According to r2SCAN, the (0001) surface plane of BaGa2H2 [P-3m1, No. 164] (terminated by half a layer of Ba over H) has a mean tensile surface stress (τ_11 + τ_22)/2 of 0.1 N/m.

According to r2SCAN, the (111) surface plane of bcc Al (terminated by half a layer of Al over Al) has a mean tensile surface stress (τ_11 + τ_22)/2 of 0.8 N/m.

According to r2SCAN, the (112) surface plane of CrNi2Ir [I-4m2, No. 119] (terminated by CrNi2Ir over CrNi2Ir) has a mean tensile surface stress (τ_11 + τ_22)/2 of 1.7 N/m.

According to r2SCAN, the (110) surface plane of Heusler Co2NbAl [Fm-3m, No. 225] (terminated by Co2NbAl over Co2NbAl) has a mean tensile surface stress (τ_11 + τ_22)/2 of 3.2 N/m.

At the r2SCAN level, the (011) surface plane of Sr3Ga4 [Immm, No. 71] (terminated by half a layer of Sr over Sr and Ga) shows a mean tensile surface stress (τ_11 + τ_22)/2 of 0.0 N/m.

At the r2SCAN+rVV10 level, the (001) surface plane of PdGeSeS2 [C2/m, No. 12] (terminated by S over Ge) shows a mean tensile surface stress (τ_11 + τ_22)/2 of 0.1 N/m.

According to r2SCAN, the (001) surface of Co2Ni [Cmcm] (ending in Co2Ni over Co2Ni) has a mean tensile surface stress (τ_11 + τ_22)/2 of 2.2 N/m.

At the r2SCAN level, the (010) surface plane of IrSn4 [Ccce, No. 68] (terminated by 2 Sn over Ir) shows a mean tensile surface stress (τ_11 + τ_22)/2 of -0.8 N/m.

According to r2SCAN, the (001) surface plane of BaMgGe [P4/nmm, No. 129] (terminated by Ba over Ge) has a mean tensile surface stress (τ_11 + τ_22)/2 of 0.9 N/m.

At the r2SCAN level, the (30-1) surface plane of Ca4InGe4 [C2/c, No. 15] (terminated by Ca over Ge) shows a mean tensile surface stress (τ_11 + τ_22)/2 of 0.4 N/m.

At the r2SCAN level, the (111) surface plane of Heusler Pd2MnGe [Fm-3m, No. 225] (terminated by half a layer of Ge over Pd) shows a mean tensile surface stress (τ_11 + τ_22)/2 of 1.2 N/m.

According to r2SCAN, the (001) surface plane of Sr3Fe2O8 [C2/m, No. 12] (terminated by Sr over 2 O) has a mean tensile surface stress (τ_11 + τ_22)/2 of 0.9 N/m.